DFT results

[LDA] Au-Ag compound Au7Ag5 (space group #12), Zn replacing Ag (next to 5 Ag and 7 Au), on 1 of 15 sublattice sites: density of electronic states g(E) within roughly 0.4 eV on either side of the Fermi level = 0.273 states/eV per atom
[LDA] Sn8Ge3Si5 (space group #6), As replacing Si (site 3 of 5), on 1 of 10 sublattice sites: density of electronic states g(E) within roughly 0.4 eV on either side of the Fermi level = 0.143 states/eV per atom
[TASK] Mg-La-Ag compound Mg2La3Ag (space group #12), Y replacing La (next to 4 Ag, 6 La and 4 Mg), on 1 of 12 sublattice sites: density of electronic states g(E) within roughly 0.4 eV on either side of the Fermi level = 0.781 states/eV per atom
[PBEsol] Mo2C (space group P-31m), O substituting for C (site 2 of 2), 1 in 9: density of electronic states g(E) within roughly 0.4 eV on either side of the Fermi level = 0.654 states/eV per atom
[BEEF-vdW] SnGe6Si (space group #8): density of electronic states g(E) within roughly 0.4 eV on either side of the Fermi level = 0.059 states/eV per atom
[HSE06] La-Ni-Rh-Sn compound LaNiRhSn2 (space group #129), neutral antisite Rh on the Ni sublattice, 30-atom simulation cell: density of electronic states g(E) within roughly 0.4 eV on either side of the Fermi level = 0.394 states/eV per atom
[vdW-DF2] Sr-Au-Zn compound Sr2AuZn3 (space group #69): density of electronic states g(E) within roughly 0.4 eV on either side of the Fermi level = 0.622 states/eV per atom
[r2SCAN+SOC] Ca3Au4Ge2 (space group C2/m), neutral Ge vacancy, 36-atom cell: density of electronic states g(E) within roughly 0.4 eV on either side of the Fermi level = 0.414 states/eV per atom
[r2SCAN] titanium cobalt germanide (Ti4Co7Ge6) (space group #229), Si replacing Co (6-fold site), on 1 of 14 sublattice sites: density of electronic states g(E) within roughly 0.4 eV on either side of the Fermi level = 0.841 states/eV per atom
[HISS] MoReS3Te (space group #6), neutral native Mo interstitial, 24-atom simulation cell: density of electronic states g(E) within roughly 0.4 eV on either side of the Fermi level = 0.314 states/eV per atom
[HSE06] Y-Nb-Pd compound YNb2Pd9 (space group #123), neutral missing Nb atom, 24-atom simulation cell: density of electronic states g(E) within roughly 0.4 eV on either side of the Fermi level = 0.202 states/eV per atom
[r2SCAN] nickel zinc carbide (Ni6Zn2C) (space group #123), N replacing C, on 1 of 4 sublattice sites: density of electronic states g(E) within roughly 0.4 eV on either side of the Fermi level = 0.596 states/eV per atom
[mBEEF] Sr2Pt5Ag5 (space group Pmmm): density of electronic states g(E) within roughly 0.4 eV on either side of the Fermi level = 0.362 states/eV per atom
[PBEsol] iridium rhodium germanide (IrRhGe4) (space group #70), In replacing Ge, on 1 of 16 sublattice sites: density of electronic states g(E) within roughly 0.4 eV on either side of the Fermi level = 0.432 states/eV per atom
[r2SCAN+rVV10] Ba-Ca-Cu-Al compound BaCaCuAl (space group #160), neutral missing Cu atom, 28-atom simulation cell: density of electronic states g(E) within roughly 0.4 eV on either side of the Fermi level = 0.893 states/eV per atom
[AM05] C15 TiCo2 (space group #227), La replacing Ti, on 1 of 8 sublattice sites: density of electronic states g(E) within roughly 0.4 eV on either side of the Fermi level = 1.369 states/eV per atom